Compound	System	Theory	Remark	Result
a-InGaZnO (In:Ga:Zn = 2:1:2)	O atom (bonded to 3 In and 1 Ga; 3.98 Å from the defect) at interstitial H (charge +1; as a hydroxyl; nearest metals In at 2.5 Å, In at 2.5 Å, In at 2.7 Å, Zn at 3.0 Å and In at 3.3 Å)	HSE06 on r²SCAN geometries	such values missed their lab check; a learned potential made the glass	¹⁷O quadrupole coupling constant (C_Q) 4.64 MHz
β-Si3N4(10-10) with 4.5 × 10¹⁴ NH2/cm² and 4.5 × 10¹⁴ NH/cm²	etch step (*N)Si(OH)3 + H2O(g) → *NH + Si(OH)4(g) (H2O breaking the last Si-N back bond, with a neighbouring group of the surface as the proton's relay; once the site has reacted with 2 H2O; the site also has a dative bond to *NH2), cell area 1.32 nm²	r²SCAN+rVV10	other bonds change too	theoretical band gap Eg of the thin slab after reaction (surface states included, any gas-phase product removed) 4.00 eV
hexagonal wurtzite Al0.86B0.14N(0001) slab between the Ti-terminated (111) surfaces of two TiN electrodes shorted together	thickness 8 cation planes, zigzag-ordered alloy, rock-salt TiN electrode strained to the film, single domain, plane 1 adjacent to the interface the polarization points away from	r²SCAN+rVV10	not checked against measurements; an interface reacted	DOS at the Fermi level in cation layer 7 0.0038 per eV per cation; DOS at the Fermi level in cation layer 8 0.031 per eV per cation
initially clean Si(100)-p(2×2) with buckled dimers after adsorption of 5.1 HCl molecules per nm²	removal of one surface atom as SiCl2(g), 1.18 nm² supercell	r²SCAN+rVV10	not checked against measurements; a rebuilt layer, which a real surface needn't reach; an upper bound	removal energy of the most easily removed site found, with surface species providing any ligands 2.17 eV
cubic gallium(III) arsenide	Ga–S complex (GaAs–SAs), charge +1, spin 1, about Cs symmetry, nucleus: As with 4 Ga at 2.45 to 2.49 Å, 3.94 Å from the atom with the most spin, mean of 2 alike	r²SCAN on HSE06 geometries	the ground state is unsure	eQV_zz/h at the ⁷⁵As nucleus -24.8 MHz; local spin population from Voronoi analysis 0.067 electrons
2H-molybdenum(IV) sulfide	Rh substitutional on Mo (RhMo)	HSE06	less sure for a partly filled d or f shell	(-/0) level's depth below the conduction band minimum 0.68 eV
Al–N bond cleavage in AlCl2(H2O)-NHAl(OH)2(H2O) (a cluster model of AlN) by H3PO4 in aqueous solution	3 extra explicit H2O, [etchant] = 1 M, incoming ligand coordinates to the metal first	ωB97M-V/SMD//B3LYP-D4	this method missed its lab check; the metal has fewer neighbors than in many solids, so may react far more easily than its film; the metal may hold too few waters; ωB97M-V's barriers on metals are below measured ones; forms with a further bridge, which can be much lower, were left out	electronic part (gas phase) of the Gibbs activation barrier at 25 °C 169.8 kJ/mol; solvation part of ΔG_act (continuum model, T = 25 °C) -97.3 kJ/mol; ΔZPE‡ at 25 °C -8.6 kJ/mol; ΔH_therm contribution to ΔG‡(25 °C) 1.3 kJ/mol; ΔG‡ − ΔH‡ at 25 °C (entropic term, −TΔS‡) -6.2 kJ/mol
the reaction SiH3Cl* → SiH3* + Cl* on Ni/Si-terminated NiSi(111) precovered with 8.6 CO per nm²	1.16 nm² cell	harmonic transition-state theory on optB88-vdW//rev-vdW-DF2	the same calculation in rev-vdW-DF2 missed its lab check on clean surfaces' barriers; the surface itself rearranges; the layer rearranges into a higher form than its reference, and a lower one may exist; the barrier may be too high, as the path starts above the reactants' lowest state	log10 of the reverse rate constant in s⁻¹ at 300 °C, per site at unit coverages -8.1
w-aluminum nitride	Ge–Sc complex (GeAl–ScAl), charge 0, spin 1/2, about C1 symmetry, nucleus: Al with 4 N at 1.88 to 1.89 Å, 3.17 Å from the atom with the most spin	PBEsol on HSE06 geometries	this charge is never the stable one	²⁷Al nuclear quadrupole coupling constant (NQCC) 1.65 MHz; local spin population from Voronoi analysis 0.015 electrons
gas-phase dissociation Ni(CO)2(NCMe)⁺ (rearranged) → Ni(CO)(NCMe)⁺ + CO	NCMe: acetonitrile	ωB97M-V//ωB97X-D3(BJ)	not checked against measurements; unsure, as CCSD(T) disagrees; the double hybrid and the other functionals disagree	energy of dissociation at 0 K 0.83 eV
amorphous oxide of In and Ga in the atomic ratio 3:1	18 non-hydroxyl O atoms (those within 4 Å of the defect) at an O vacancy holding two H (charge +2; as one H on metal and a hydroxyl; the missing O was bonded to 4 In; nearest metals In at 2.2 Å, In at 2.2 Å, In at 2.2 Å, In at 2.7 Å and In at 3.8 Å)	r2SCAN	not checked against measurements; a learned potential made the glass; without the cell's charged background, about 0.2 eV higher per unit of positive charge	initial-state ⟨EB(defect) − EB(no defect)⟩ for the O 1s level of the same atoms 0.27 eV
Y substituted at the W position in non-crystalline W2C	mean of the per-site values	RPBE on r²SCAN geometries	not checked against measurements; a learned potential made the glass	ΔE_sub, reference: bulk Y, bulk W 0.02 eV